Simulation summary

When an O atom (bonded to 2 In and 1 Ga; to 2 In, 1 Ga and 1 Zn without the defect; 2.03 Å from the defect) at an O vacancy (charge +2; the missing O was bonded to 3 In and 1 Ga; nearest metals Ga at 2.2 Å, In at 2.2 Å, In at 2.3 Å, In at 2.6 Å and Ga at 3.4 Å) in amorphous InGaZnO4 is calculated with r²SCAN (remark: not checked against measurements; a learned potential made the glass; without the cell's charged background, about 0.2 eV higher per unit of positive charge; with the core hole its sign may differ), the O 1s binding energy shift in the initial-state approximation, relative to the O mean in the pristine film is -0.35 eV and the O 1s binding energy shift without final-state effects, relative to the same atom in the absence of the defect is 0.13 eV.